PET-MAD, by classical dynamics run on monoclinic RbNa2BaH5 [#5], element: H, temperature: 600, vacancies: 2 finished: log₁₀ D*(H) (value or upper bound, 600 K, 2% H vacancies, uMLIP MD) = -5.35 cm²/s, log₁₀ σ_H (ionic, 600 K, 2% of H sites vacant, universal-potential MD, value or upper limit) = -0.16 S/cm
PET-MAD, by classical dynamics run on orthorhombic BaSrH4 [#26], element: H, temperature: 600, vacancies: 2 finished: log₁₀ D*(H) (value or upper bound, 600 K, 2% H vacancies, uMLIP MD) = -5.92 cm²/s, log₁₀ σ_H (ionic, 600 K, 2% of H sites vacant, universal-potential MD, value or upper limit) = -0.65 S/cm
PET-MAD, by classical dynamics run on CsCl-type CsH [Pm-3m], element: H, temperature: 600, vacancies: 2 finished: log₁₀ D*(H) (value or upper bound, 600 K, 2% H vacancies, uMLIP MD) = -5.58 cm²/s, log₁₀ σ_H (ionic, 600 K, 2% of H sites vacant, universal-potential MD, value or upper limit) = -0.70 S/cm
PET-MAD, by classical dynamics run on hexagonal Na2ThH6 [#189], element: H, temperature: 600, vacancies: 2 finished: log₁₀ D*(H) (value or upper bound, 600 K, 2% H vacancies, uMLIP MD) = -6.51 cm²/s, log₁₀ σ_H (ionic, 600 K, 2% of H sites vacant, universal-potential MD, value or upper limit) = -1.61 S/cm, H diffusion activation energy E_a (2% of H sites vacant, MD with a universal MLIP) = 0.38 eV
PET-MAD, by classical dynamics run on LiBaH3 [Pm-3m], element: H, temperature: 600, vacancies: 2 (remark: an upper limit) finished: log₁₀ D*(H) (value or upper bound, 600 K, 2% H vacancies, uMLIP MD) = -6.69 cm²/s, log₁₀ σ_H (ionic, 600 K, 2% of H sites vacant, universal-potential MD, value or upper limit) = -1.45 S/cm